Calculated properties

DFT-PBEsol gives a copper substitutional on platinum (Cu_Pt) (12-fold site) in CoPt2 (P-62m) (substituted fraction x = 1/18) a lattice constant a of 7.262 Å, a lattice constant c of 2.684 Å, a mean distance from the doped site to its 12 nearest neighbours of 2.667 Å and a change in volume per atom of -0.956 %. DFT-PBEsol gives a (10-10) film of Mn2Ge (about 14 Å thick) a lattice constant a of 4.110 Å, a lattice constant b of 4.976 Å, a mean distance to the nearest neighbour of 2.422 Å and a height between the outermost atoms of 13.38 Å. DFT-r2SCAN gives F substituting for B (4-fold site) in MgB4 (Pnma) (1 in 32) a lattice constant a of 5.635 Å, a lattice constant b of 4.391 Å, a lattice constant c of 7.343 Å, a mean distance from the doped site to its 4 nearest neighbours of 2.040 Å and a change in volume per atom of 2.252 %. DFT-r2SCAN predicts that a nickel substitutional on silver (Ni_Ag) in α′-Ag3In (4.17% Ni-doped) has a lattice constant a of 4.167 Å, a mean distance from the doped site to its 12 nearest neighbours of 2.887 Å and a change in volume per atom of -1.329 %. DFT-r2SCAN predicts that TiFe4Zn (F-43m) (remark: doubtful) has a lattice constant a of 6.761 Å. DFT-PBEsol predicts that a zinc substitutional on aluminum (Zn_Al) (site 2 of 2) in Fe4Al3Ge (P4/mmm) (substituted fraction x = 1/12) has a lattice constant a of 2.846 Å, a lattice constant c of 11.34 Å, a mean distance from the doped site to its 8 nearest neighbours of 2.481 Å and a change in volume per atom of 0.122 %. DFT-PBEsol predicts that a zinc substitutional on gallium (Zn_Ga) in Sc4Co3Ga (P4/mmm) (substituted fraction x = 1/4) has a lattice constant a of 3.112 Å, a lattice constant c of 12.76 Å, a mean distance from the doped site to its 14 nearest neighbours of 2.989 Å and a change in volume per atom of -0.227 %. DFT-r2SCAN predicts that an antimony substitutional on lead (Sb_Pb) in PbZn3S4 (P-43m) (substituted fraction x = 1/4) has a lattice constant a of 5.684 Å, a mean distance from the doped site to its 4 nearest neighbours of 2.676 Å and a change in volume per atom of -0.463 %. DFT-PBEsol gives LaAlO3 (I4/mcm) a lattice constant a of 5.329 Å and a lattice constant c of 7.593 Å. DFT-PBEsol gives a lithium substitutional on lead (Li_Pb) (site 2 of 2) in Pb3CdTe4 (Cmmm) (substituted fraction x = 1/12) a lattice constant a of 8.943 Å, a lattice constant b of 12.62 Å, a lattice constant c of 4.436 Å, a mean distance from the doped site to its 6 nearest neighbours of 3.182 Å and a change in volume per atom of -1.391 %. DFT-r2SCAN gives ScTi3 (Pmmn) a lattice constant a of 4.707 Å, a lattice constant b of 6.059 Å, a lattice constant c of 5.285 Å, a density of 4.154 g/cm³, a mean distance to the nearest neighbour of 2.913 Å and a shortest distance between two atoms of 2.887 Å. DFT-HSE06 gives Se substituting for S (5-fold site) in Na3POS3 (Cmc21) (4.17% Se) a lattice constant a of 9.570 Å, a lattice constant b of 11.67 Å, a lattice constant c of 5.935 Å, a mean distance from the doped site to its nearest neighbour of 2.228 Å and a change in volume per atom of 0.643 %. DFT-r2SCAN predicts that a germanium substitutional on arsenic (Ge_As) (site 4 of 4) in Ga7AlP4As4 (P3m1) (25% Ge-doped) has a lattice constant a of 3.901 Å, a lattice constant c of 26.14 Å, a mean distance from the doped site to its 4 nearest neighbours of 2.491 Å and a change in volume per atom of 0.129 %. DFT-r2SCAN predicts that LaPd4Sn2 (I4/mcm) has a lattice constant a of 8.038 Å, a lattice constant c of 8.670 Å, a density of 9.510 g/cm³, a mean distance to the nearest neighbour of 2.755 Å and a shortest distance between two atoms of 2.685 Å. DFT-PBEsol gives LaMnRhGe2 (I-4m2) a lattice constant a of 4.093 Å and a lattice constant c of 10.72 Å. DFT-r2SCAN predicts that SiSn (P3m1) has a lattice constant a of 4.249 Å and a lattice constant c of 13.90 Å. DFT-r2SCAN gives W3Si5C8 (Cm) a lattice constant a of 19.81 Å, a lattice constant b of 3.185 Å and a lattice constant c of 5.881 Å. DFT-r2SCAN gives RhNiSi4 (R-3m) a lattice constant a of 3.887 Å, a lattice constant c of 19.23 Å, a density of 5.424 g/cm³, a mean distance to the nearest neighbour of 2.357 Å and a shortest distance between two atoms of 2.329 Å. r2SCAN+rVV10 predicts that a zirconium substitutional on titanium (Zr_Ti) in TiPdTe4 (P-3m1) (substituted fraction x = 1/4) has a lattice constant a of 3.953 Å, a lattice constant c of 11.92 Å, a mean distance from the doped site to its 6 nearest neighbours of 2.890 Å and a change in volume per atom of 1.411 %. DFT-r2SCAN gives a tin substitutional on selenium (Sn_Se) in ZnSe (substituted fraction x = 1/16) a lattice constant a of 5.701 Å, a mean distance from the doped site to its 4 nearest neighbours of 2.610 Å and a change in volume per atom of 1.892 %. DFT-r2SCAN gives Bi substituting for Pb (site 2 of 3) in MgPb3SnS5 (Cm) (1 in 9) a lattice constant a of 14.12 Å, a lattice constant b of 3.968 Å, a lattice constant c of 10.38 Å, a mean distance from the doped site to its 6 nearest neighbours of 2.885 Å and a change in volume per atom of 0.043 %. r2SCAN+rVV10 gives an indium substitutional on tungsten (In_W) in TiW2NbSe8 (P-6m2) (12.5% In-doped) a lattice constant a of 3.423 Å, a lattice constant c of 25.86 Å, a mean distance from the doped site to its 6 nearest neighbours of 2.681 Å and a change in volume per atom of 2.039 %. DFT-HSE06 gives a vanadium substitutional on silicon (site 1 of 2) in SiO2 (C2/c) (8.33% V-doped) a lattice constant a of 14.12 Å, a lattice constant b of 5.007 Å, a lattice constant c of 9.000 Å, a mean distance from the doped site to its 4 nearest neighbours of 1.761 Å and a change in volume per atom of 1.656 %. DFT-HSE06 predicts that Ga5P4Sb (Cm) has a lattice constant a of 13.11 Å, a lattice constant b of 3.956 Å, a lattice constant c of 9.692 Å, a density of 4.510 g/cm³, a mean distance to the nearest neighbour of 2.389 Å and a β of the conventional cell of 119.5 °. DFT-r2SCAN gives Al4Nb3C6 (R-3m) a lattice constant a of 3.258 Å and a lattice constant c of 47.81 Å. DFT-r2SCAN predicts that Zr substituting for Nb in Mg4NbRh5 (P4/mmm) (1 in 4) has a lattice constant a of 3.153 Å, a lattice constant c of 15.33 Å, a mean distance from the doped site to its 8 nearest neighbours of 2.710 Å and a change in volume per atom of 0.596 %. DFT-r2SCAN predicts that ScAgSn (P63mc) has a lattice constant a of 4.585 Å and a lattice constant c of 7.084 Å. DFT-PBEsol predicts that ScAl2N3 (Cm) has a lattice constant a of 11.62 Å, a lattice constant b of 3.241 Å and a lattice constant c of 7.606 Å. DFT-r2SCAN gives a copper substitutional on rhodium (Cu_Rh) (site 2 of 3) in Ru11Rh3 (P3m1) (16.7% Cu-doped) a lattice constant a of 2.703 Å, a lattice constant c of 29.87 Å, a mean distance from the doped site to its 12 nearest neighbours of 2.667 Å and a change in volume per atom of -0.381 %. DFT-r2SCAN gives Co substituting for Cu in BaCu2O2 (I41/amd) (1 in 12) a lattice constant a of 5.738 Å, a lattice constant c of 10.03 Å, a mean distance from the doped site to its 2 nearest neighbours of 1.810 Å and a change in volume per atom of 0.227 %. DFT-PBEsol gives a vanadium substitutional on chromium in LaCr2P2 (I4/mmm) (substituted fraction x = 1/10) a lattice constant a of 3.743 Å, a lattice constant c of 11.73 Å, a mean distance from the doped site to its 4 nearest neighbours of 2.337 Å and a change in volume per atom of 0.457 %. DFT-r2SCAN predicts that As substituting for Ge in CaAu2Ge2 (I4/mmm) (1 in 10) has a lattice constant a of 4.440 Å, a lattice constant c of 10.42 Å, a mean distance from the doped site to its 5 nearest neighbours of 2.705 Å and a change in volume per atom of 0.425 %.